{"formula": "SrMgZn₂", "sg": "P6₃/mmc", "xc": "r2SCAN", "mean Bader charge (Sr) [e]": 1.35, "mean Bader charge (Mg) [e]": 1.34, "mean Bader charge (Zn) [e]": -1.35}
{"formula": "SrCuIn₆", "sg": "P4/mmm", "xc": "r2SCAN", "mean Bader charge (Sr) [e]": 1.40, "mean Bader charge (Cu) [e]": -0.40, "mean Bader charge (In) [e]": -0.17}
{"formula": "LaPd2Ag", "sg": "R-3m", "xc": "r2SCAN", "mean Bader charge (La) [e]": 1.61, "mean Bader charge (Pd) [e]": -0.68, "mean Bader charge (Ag) [e]": -0.25}
{"formula": "Na3Rh(NO2)6", "sg": "R-3m", "xc": "r2SCAN", "mean Bader charge (Na) [e]": 0.91, "mean Bader charge (Rh) [e]": 1.18, "mean Bader charge (N) [e]": 0.50, "mean Bader charge (O) [e]": -0.57}
{"formula": "YCr₂Fe₁₀", "sg": "Immm", "xc": "r2SCAN", "mean Bader charge (Y) [e]": 1.66, "mean Bader charge (Cr) [e]": 0.42, "mean Bader charge (Fe) [e]": -0.25}
{"formula": "Ta₂Ru₅Si", "sg": "Pbam", "xc": "r2SCAN", "mean Bader charge (Ta) [e]": 1.46, "mean Bader charge (Ru) [e]": -0.66, "mean Bader charge (Si) [e]": 0.39}
{"formula": "BaPd₃Au₉", "sg": "C2/m", "xc": "r2SCAN", "mean Bader charge (Ba) [e]": 1.40, "mean Bader charge (Pd) [e]": -0.02, "mean Bader charge (Au) [e]": -0.15}
{"formula": "Ag₄In₅", "sg": "C2/m", "xc": "r2SCAN", "mean Bader charge (Ag) [e]": -0.33, "mean Bader charge (In) [e]": 0.27}